First-principles data

Calculations on Mn2SnMoO7 (Cm) with DFT-LDA yield a largest single-site spin moment (m_max) of 4.193 μB. Calculations on CrCl2 (chromium(II) chloride) (Pnn2) with DFT-LDA yield a largest single-site spin moment (m_max) of 3.370 μB. Experimentally, CrCl2 (distorted rutile, Pnnm) has an ordered moment of 3.86 μB (for Cr). With r2SCAN meta-GGA, we obtain for Au2CoGeO4 (Pc) a largest single-site spin moment (m_max) of 2.640 μB. Calculations on Ba3Mn2O8 (barium manganate(V)) (R-3m) with GGA-PBEsol yield a largest single-site spin moment (m_max) of 1.573 μB. With PBE+U, we obtain for F4MnNi (Cmmm) (under uniaxial strain of -1.6% in the [100] direction) a largest single-site spin moment (m_max) of 4.685 μB. With HSE06 hybrid DFT, we obtain for a free-standing 2D crystal of CoBr2 (cobalt(II) bromide) a largest single-site spin moment (m_max) of 2.626 μB. With mBJ, we obtain for VAl3O6 (R3) a largest single-site spin moment (m_max) of 1.759 μB. With LDA (VWN), we obtain for AgCrTe2 (R3m) (+2% biaxial strain in the (0001) plane) a largest single-site spin moment (m_max) of 3.113 μB.